Calculated properties

At the HISS level, ScPb (space group Cmcm) (remark: without LO-TO splitting) shows a top zone-centre optical mode of 214 cm⁻¹.
According to PBEsol, Al3 Cu1 Ni1 Pt1 (space group P4mm) (remark: without LO-TO splitting) has a top zone-centre optical mode of 367 cm⁻¹.
According to r2SCAN+D3(BJ), Mo3 S5 Te3 Ti1 (space group P3m1) (remark: without LO-TO splitting) has a top zone-centre optical mode of 441 cm⁻¹.
At the PBEsol level, Cl1 F6 K1 (space group R-3) (remark: without LO-TO splitting) shows a top zone-centre optical mode of 583 cm⁻¹.
At the SevenNet-l3i5 (machine-learned potential) level, As1 Cl3 F1 Rb1 (space group P1) (remark: doubtful: it relaxed to a cell whose proportions differ from the given one's by over 8%; without LO-TO splitting) shows a top zone-centre optical mode of 545 cm⁻¹.
At the HSE06 level, ordered Ga0.25Al0.25In0.5Sb0.25As0.75 (space group Pmm2) (remark: without LO-TO splitting) shows a top zone-centre optical mode of 337 cm⁻¹.
At the MACE-MPA-0+D3(BJ) (machine-learned potential) level, arsenic triselenide (As2Se3) (space group C2/m) (under uniaxial strain of -1.5% in the [010] direction) (remark: without LO-TO splitting) shows a top zone-centre optical mode of 244 cm⁻¹.
According to PET-OMat-S (machine-learned potential), ordered In0.2Ga0.4Al0.4N (space group I-4m2) (remark: without LO-TO splitting) has a top zone-centre optical mode of 729 cm⁻¹.
According to HISS, MgV2Rh3 (space group P4/mmm) (remark: without LO-TO splitting) has a top zone-centre optical mode of 327 cm⁻¹.
According to PET-MAD-S 1.6 (machine-learned potential), strontium hexafluorogermanate (SrGeF6) (space group Fm-3m) (remark: without LO-TO splitting) has a top zone-centre optical mode of 656 cm⁻¹.
According to r²SCAN, Ge1 Hg2 O4 (space group Fddd) (remark: without LO-TO splitting) has a top zone-centre optical mode of 782 cm⁻¹.
At the PBEsol level, Ca1 Cu4 P2 (space group R-3m) (remark: without LO-TO splitting) shows a top zone-centre optical mode of 290 cm⁻¹.